Formula & Symmetry & Theory & Result & experiment \\
\hline
wurtzite magnesium telluride & - & HSE06, on the structure from HSEsol & ε∞ (HSE06) 4.99 & - \\
GdAu2 & I4/mmm & r2SCAN & compression modulus 102 GPa & - \\
ArBeB2O3F2 & #155 & HSE06 & net magnetization 0.0 μB/atom & - \\
CaCrSiO4 & #15 & r2SCAN & formation energy from the elements -2.8 eV per atom & - \\
Lu2WOs5Si2 & P4/mbm & PBE & formation energy from the elements -0.4 eV per atom & - \\
Na2SrMg(PO4)2 & #14 & r2SCAN & formation energy from the elements -2.8 eV per atom & - \\
Na4FeO3 & Cmc21 & r2SCAN & maximum local moment m_max 3.19 μ_B; magnetization 0.00 T; ferromagnetic stabilization energy relative to the lowest competing magnetic order -30.4 meV per magnetic atom & - \\
CrSCl & Pbcm & r2SCAN+rVV10 & volume per atom 19 Å³/atom & - \\
RaGeF4 & #39 & r2SCAN+rVV10 & formation energy from the elements -3.3 eV per atom & - \\
BaHfSe3 & Pnma & r2SCAN+D3 & volume per atom 28 Å³/atom & - \\
silver(I) telluride & #11 & PBE & ρ_calc 3.10 g cm⁻³; energy relative to competing phases 114 meV atom⁻¹; E_coh 2.43 eV per atom & density = 8.5 g/cm³ (monoclinic); Ag2Te (P21/c): cohesive energy = 2.82 eV per atom (heats of formation) \\
P2S2I4 & #12 & HSE06 & calculated electronic band gap 2.2 eV & - \\
RbScTiO4 & #2 & r2SCAN+rVV10 & ρ_calc 4.03 g cm⁻³; energy relative to competing phases 20 meV atom⁻¹; E_coh 6.32 eV per atom & - \\
Ba3GeSi2O9 & #8 & r2SCAN & compression modulus 64 GPa & - \\
AgTcCl6 & #2 & r2SCAN & formation energy from the elements -0.8 eV per atom & - \\
hydrogen chloride phase III & - & rev-vdW-DF2 & net magnetization 0.0 μB/atom & - \\
CsCaBi & #129 & r2SCAN+rVV10 & ρ_calc 4.76 g cm⁻³; E_coh 2.77 eV per atom & - \\
witherite (barium carbonate) & - & PBE & ρ_calc 4.16 g cm⁻³; E_coh 6.11 eV per atom & density = 4.3 g/cm³ (288 K) \\
MgTa3H6 & #164 & r2SCAN & formation energy from the elements -0.2 eV per atom & - \\
HfMn2Si2 & #139 & r2SCAN & ρ_calc 8.06 g cm⁻³; energy relative to competing phases 15 meV atom⁻¹; E_coh 4.99 eV per atom; DOS at the Fermi level 0.38 per eV per atom & - \\
zinc metavanadate & #139 & PBE & ρ_calc 1.75 g cm⁻³; energy relative to competing phases -29 meV atom⁻¹; E_coh 5.58 eV per atom & ZnV2O6 (C2): density = 4350 kg/m³ \\
Sr2NF & R-3m & HSE06 & calculated direct gap Eg^dir 2.77 eV & - \\
half-Heusler YNiBi & - & PBE & volume per atom 23 Å³/atom & - \\
NbV2B2 & #127 & r2SCAN & ρ_calc 6.67 g cm⁻³; energy relative to competing phases 29 meV atom⁻¹; E_coh 6.39 eV per atom; DOS at the Fermi level 0.33 per eV per atom & - \\